Computed values

Q: What does r2SCAN give for YLuAl2O6 (space group R-3)?
A: The electron effective mass m* is 0.46 m0.

Task: estimate the PBEsol result for BaSrCdF6 (space group #44).
Answer: GH 14.53 GPa, VRH Young's modulus 41.01 GPa, Voigt-Reuss-Hill Poisson ratio ν_VRH 0.411, vL (polycrystal) 4.298 km s⁻¹ and transverse sound velocity vt of the polycrystalline aggregate 1.668 km s⁻¹